Simulation summary

r²SCAN+rVV10 predicts that the reaction O-H* + MoO2Cl2 → O-MoO2Cl* + HCl at a full inhibitor layer of (dimethylamino)trimethylsilane (bound by SiMe3(NMe2) + H* → SiC3H9* + C2H7N; 2.5 per nm²) on hydroxylated SiO₂(101) in the α-cristobalite phase with 4.9 single (Q³) silanol sites per nm² (1.63 nm² of surface per supercell) has a Bader charge of the reacting Mo atom at the transition state of 2.57 e and a Bader charge of the reacting Cl atom at the transition state of -0.64 e.
GGA-PBEsol gives Fᵢ in rock-salt magnesium oxide (lowest-energy structure on the migration pathway) (remark: not checked against measurements) a relaxation volume (charge +1, Fermi level at the valence band top) of 15.5 Å³ and a relaxation volume (charge +1, Fermi level at the conduction band bottom) of 25.3 Å³.
harmonic transition-state theory on RPBE//rev-vdW-DF2 gives N₂H₄(ads) → NH₂NH(ads) + H(ads) on acetylacetonate-covered Rh(111) (1.3 ligands/nm²) (1.57 nm² cell, acac: acetylacetonate) (remark: any barrier to entering the layer is left out) a log10 of the reaction probability per collision from the gas (300 °C, if the layer doesn't block it) of -5.4.
HSE06 (partly with r²SCAN force constants) + T-matrix and Boltzmann transport gives Bᵢ in 2H-aluminum nitride (1×10²⁰ cm⁻³ of defects in the +1 charge state, neglecting phonon-carrier scattering) (remark: the same calculation in r2SCAN missed its lab check on dopants that give free carriers; the defect's scattering is probably a little low) a mean phonon-defect scattering rate (2 THz) of 0.60 ns⁻¹, a mean phonon-defect scattering rate (3 THz) of 4.1 ns⁻¹, a mean phonon-defect scattering rate (4 THz) of 23 ns⁻¹, a mean phonon-defect scattering rate (6 THz) of 240 ns⁻¹, a mean phonon-defect scattering rate (8 THz) of 130 ns⁻¹ and a mean phonon-defect scattering rate (12 THz) of 130 ns⁻¹.